DFT results

PtNiAl2 (I-4m2, no. 119)
functional: DFT-LDA
remark: without LO-TO splitting
highest phonon wavenumber at q = 0 (without LO–TO splitting): 392 cm^-1

PdSiSe3 (C2/m)
functional: r2SCAN+rVV10
average electron effective mass: 0.38 mₑ

Ti3C2Si MAX phase
functional: BLYP
calculated band-gap energy: 0.00 eV
observed: band gap 0 eV (a metal, no gap)

Co3Ni3Pt2 (Pmmm, no. 47)
functional: HSE12s
density of states within about 0.2 eV of the Fermi energy: 0.284 states/eV per atom
spin polarization around the Fermi energy: -42.95 %
maximum site-projected spin moment: 2.482 Bohr magnetons

TiNb2WC4 (R3m, no. 160)
functional: PET-OMAD-S (machine-learned potential)
formation energy per atom: -0.54 eV per atom

Sc8Ru2ZnCd (I4/mmm, no. 139), fixed Sc8Ru2ZnCu cell
functional: GGA-PBEsol
remark: doubtful
net magnetization: 0.13 Bohr magnetons per atom

Co6PtPd (Fm-3m, no. 225)
functional: r²SCAN
atomic volume: 12.2 Å^3/atom

Sr5Pt2Sn (I4/mcm, no. 140)
functional: HSE
density of states within about 0.4 eV of the Fermi energy: 0.477 states/eV per atom

NiPt2Cu3 (Pmmm, no. 47)
functional: r²SCAN
frequency of the lowest Γ-point optical mode (negative values denote imaginary frequencies): -98.03 cm^-1

SnSTe (P2_1/m, no. 11)
functional: HSE
remark: doubtful: it includes the strain energy of another functional's geometry
formation energy per atom: -0.20 eV per atom

BaCa2Sn (Cmcm, no. 63), +1.6% biaxial strain in (001), no Poisson relaxation
functional: HSE
calculated band-gap energy: 0.00 eV

CsPbBr3 (R-3c)
functional: r²SCAN
structural energy difference relative to the Pnma form: 9.68 meV per atom

C8H18As2O4 (C2/m, no. 12), at a pressure of 4 GPa
functional: r2SCAN+D4
remark: doubtful
hole eff. mass (directional harmonic avg.): 3.312 mₑ

B6PBi3Sb2 (P3m1, no. 156)
functional: r²SCAN
atomic volume: 18.3 Å^3/atom

CeNi3B2 (P6/mmm, no. 191)
functional: SOGGA
density of states within about 0.2 eV of the Fermi energy: 1.356 states/eV per atom

RhCu2Al4 (Cmmm)
functional: GGA-PBEsol
density of states within about 0.2 eV of the Fermi energy: 0.243 states/eV per atom

Y2ScAlN4 (Cmmm, no. 65)
functional: LMBJ
hole eff. mass (directional harmonic avg.): 0.426 mₑ

Ru3Co3Ni2 (Immm, no. 71), fixed Fe3Co3Ni2 cell
functional: r²SCAN
net magnetization: 1.37 Bohr magnetons per atom

BaSrCo4P8 (P4/mmm, no. 123), at a pressure of 3 GPa
functional: r²SCAN
atomic volume: 16.4 Å^3/atom

SnMo2Se4Te2 (Cm, no. 8)
functional: r2SCAN+rVV10
calculated density: 6.676 g/cm^3
mean nearest-neighbour distance: 2.602 Å
lattice parameter a: 13.43 Å
cell length b: 3.431 Å
unit-cell parameter c: 10.69 Å
∠(a, c) of the conventional cell: 117.0 °

W2ReTe4Se2 (P3m1, no. 156)
functional: r2SCAN+rVV10
atomic volume: 24.9 Å^3/atom

Mn2Fe5In (I4/mmm), on the lattice of Mn2Fe5Al
functional: MACE-MPA-0 (machine-learned potential)
bulk modulus: 205 GPa

FeMnNi3 (Cmcm), at 2.5 GPa
functional: PBEsol+DMFT
maximum PM-phase persistent d-shell moment: 3.496 Bohr magnetons
maximum short-time (τ = 0) d-shell moment: 3.663 Bohr magnetons

tin monoselenide (P6_3/mmc, no. 194)
functional: HSE12s
calculated band-gap energy: 0.00 eV
observed: SnSe (orthorhombic distorted rock salt): band gap 0.9 eV (300 K, indirect)

YCrRh6 (P4/mmm, no. 123)
functional: GGA-PBEsol
elastic modulus C33: 327.2 GPa
elastic modulus C44: 130.1 GPa
Poisson's ratio (Hill): 0.276
isotropic aggregate V_P: 5.888 km s⁻¹
polycrystalline transverse sound velocity: 3.275 km s⁻¹
Debye temperature from elastic constants: 446.4 K

SrLi2Pd (Cmcm)
functional: HSE
bulk modulus: 26 GPa

Sc2NbAs3 (I4/mmm, no. 139)
functional: HSE
density of states within about 0.2 eV of the Fermi energy: 0.411 states/eV per atom

MgScAlHfO6 (R3, no. 146), fixed MgAlGaHfO6 cell
functional: GGA-PBEsol
calculated band-gap energy: 4.61 eV

TiNb3C3 (R3m, no. 160)
functional: PET-MAD-S 1.6 (machine-learned potential)
remark: without LO-TO splitting
highest phonon wavenumber at q = 0 (without LO–TO splitting): 654 cm^-1

V5Ni (P63/mmc)
functional: MACE-MPA-0 (machine-learned potential)
atomic volume: 13.3 Å^3/atom

Sr2ZrSnO6 (C2/m)
functional: HSE
calculated smallest valence-to-conduction band gap at the same k-point: 5.829 eV

La4H11F (Cm, no. 8)
functional: r2SCAN+D3(BJ)
atomic volume: 12.2 Å^3/atom